We ran r2SCAN on Ta2ZnAl3 in P6_3/mmc, #194 and found that its formation energy is -0.31 eV per atom. We ran r2SCAN on La2Mg3Ag4 in Cmce, #64 and found that its formation energy is -0.20 eV per atom. We ran r2SCAN on Pd2PtBi2 in R-3m, #166 and found that its formation energy is -0.21 eV per atom. We ran r2SCAN on NiCu3Zn4 in P4/mmm, #123 and found that its formation energy is -0.14 eV per atom.